First-principles data

tetragonal lithium hexafluoroplatinate(IV) (P42/mnm), (1 0 0) surface, film thickness 7.0 Å; DFT (PBEsol); surface energy σ 1.20 J m-2
tetragonal Cd2SSe(1 1 0) surface (I-42d), film thickness 6.3 Å; DFT (PBEsol); surface energy σ 0.41 J m-2
Hg3ZnSe4 (I-42m), (100) surface, 9.0 Å film; DFT-LDA (remark: doubtful: it includes the strain energy of another functional's geometry); surface energy σ 0.78 J m-2
LaIr2GaGe (P4/nmm), (100) surface, 6.3 Å film; r2SCAN meta-GGA; surface energy σ 1.45 J m-2
trigonal Ca2MgO3(11-20) surface (P-3m1), film thickness 8.1 Å; MACE-MPA-0 (machine-learned potential); surface energy σ 1.43 J m-2
orthorhombic distrontium silicate(0 0 1) surface (Fddd), film thickness 16.1 Å; rigid-ion Morse (force field); surface energy σ 0.82 J m-2
monoclinic HfMo2N4Ti(0 1 0) surface (C2/m), film thickness 5.8 Å; HSE06 hybrid DFT (remark: doubtful: it includes the strain energy of another functional's geometry); surface energy σ 2.03 J m-2
Ta3O7F (Cmmm), (010) surface, 5.3 Å film; HISS (remark: doubtful: it includes the strain energy of another functional's geometry); surface energy σ 1.61 J m-2
hexagonal GaGe2Hf3Ir3(10-10) surface (P-62m), film thickness 5.6 Å; PET-OMAD-S (machine-learned potential); surface energy σ 2.47 J m-2
cubic AuBi(1 1 0) surface (Fm-3m), film thickness 18.6 Å; HSE06 hybrid DFT (remark: doubtful: it includes the strain energy of another functional's geometry); surface energy σ 0.48 J m-2
tetragonal AsF5Fr2O(1 0 0) surface (I4mm), film thickness 6.4 Å; SCAN (remark: doubtful: it includes the strain energy of another functional's geometry); surface energy σ 0.15 J m-2
monoclinic Ca2GaPd6(0 0 1) surface (C2/m), film thickness 11.7 Å; DFT (PBEsol); surface energy σ 1.12 J m-2
orthorhombic Mg2Rh3Si(0 1 0) surface (Cmmm), film thickness 19.0 Å; DFT (PBEsol); surface energy σ 2.01 J m-2
orthorhombic Al4CoTi(0 1 0) surface (Amm2), film thickness 3.9 Å; DFT (PBEsol); surface energy σ 1.62 J m-2
trigonal AlSi2Y(10-11) surface (P-3m1), film thickness 6.7 Å; MACE-MPA-0 (machine-learned potential); surface energy σ 1.33 J m-2
Ni8Sb (I4/mmm), (001) surface, 3.6 Å film; PBEsol+SOC (remark: doubtful: it includes the strain energy of another functional's geometry); surface energy σ 2.13 J m-2